DFT results

Q: What does DFT (r2SCAN) give for the (0001) surface of MnCo2 (P-3m1) (11.9 Å film) (remark: doubtful)?
A: The vacuum work function is 4.79 eV.

Q: What does DFT (LDA) give for ordered Ta0.5Nb0.5N (11-20) (P-6m2) (4.4 Å thick)?
A: The vacuum work function is 4.26 eV.

Q: What does DFT (PBE) give for the (001) surface of rock-salt YBi (Fm-3m) (19.0 Å film)?
A: The vacuum work function is 4.05 eV.

Measurements on NiSi (Pnma) find a work function of 4.82 eV.
Task: estimate the DFT (PBE) result for MnP-type nickel monosilicide (100) (Pnma) (7.8 Å thick).
Answer: vacuum work function 4.84 eV

Task: estimate the DFT (PBEsol) result for Fe2CoNi (001) (Cmcm) (6.2 Å thick).
Answer: vacuum work function 4.86 eV

Task: estimate the DFT (PBE) result for a nanosheet of TaTe2 (tantalum ditelluride) (R-3m) (3L).
Answer: vacuum work function 4.36 eV

Task: estimate the DFT (LDA) result for TaWMo (010) (Fmm2) (9.2 Å thick).
Answer: vacuum work function 4.52 eV

Q: What does DFT (PBEsol) give for epsilon-Cu3Sn (100) (Pmmn) (4.3 Å thick)?
A: The vacuum work function is 4.59 eV.

Q: What does DFT (PBE) give for ordered Hf0.5Zr0.5N (11-20) (P-6m2) (7.9 Å thick)?
A: The vacuum work function is 3.76 eV.

Task: estimate the DFT (PBEsol) result for MnFe3 (11-20) (P-6m2) (7.3 Å thick) (remark: doubtful).
Answer: vacuum work function 4.53 eV

Q: What does DFT (LDA) give for TiMoSi4 (110) (F222) (4.0 Å thick)?
A: The vacuum work function is 4.61 eV.

Task: estimate the r2SCAN+rVV10 result for a sheet of Ti2CTe2 (I4/mmm) (2 layers).
Answer: vacuum work function 4.64 eV

Task: estimate the DFT (PBEsol) result for PdPTe (010) (Cm) (5.4 Å thick).
Answer: vacuum work function 4.66 eV

Task: estimate the DFT (PBEsol) result for NiFe (001) (C2/m) (8.5 Å thick).
Answer: vacuum work function 4.25 eV

Q: What does DFT (r2SCAN) give for the (110) surface of Na2CdPb (F-43m) (8.0 Å film)?
A: The vacuum work function is 3.01 eV.

Q: What does DFT (PBEsol) give for CsCl-type RhIn (110) (6.8 Å thick)?
A: The vacuum work function is 4.67 eV.

Q: What does hybrid DFT (HSE06) give for Bi-site Si (Si_Bi) in a sheet of BiSbTe3 (x_Si = 25%) (remark: doubtful)?
A: The vacuum work function is 5.23 eV.

Task: estimate the DFT (PBE) result for Ti2NbCN2 (001) (Immm) (9.1 Å thick).
Answer: vacuum work function 3.08 eV

Task: estimate the DFT (PBE) result for Li2AgAl (110) (F-43m) (8.8 Å thick).
Answer: vacuum work function 3.88 eV

Q: What does optB86b-vdW give for a nanosheet of NbWS2Se2 (Cm) (2L) (remark: doubtful)?
A: The vacuum work function is 5.95 eV.

Task: estimate the r2SCAN+rVV10 result for the (11-20) surface of WMoN2 (P-6m2) (8.5 Å film).
Answer: vacuum work function 4.50 eV

Experiment gives the (111) surface of Ni (Fm-3m) a work function of 5.35 eV (fcc, single crystal, (111) face, photoemission).
Q: What does DFT (PBE) give for a (111) slab of Ni (nickel) (4.1 Å thick)?
A: The vacuum work function is 5.04 eV.

Q: What does DFT (PBE) give for a neutral Bi monovacancy (V_Bi) (site 1 of 2) in a sheet of Bi2InSbTe6 (periodic cell with 20 atoms) (remark: doubtful)?
A: The vacuum work function is 5.25 eV.

Task: estimate the DFT (LDA) result for a film, in (110) orientation, of GaCo (thickness of about 12 Å, with substitution of the outermost Ga by Al).
Answer: vacuum work function 5.09 eV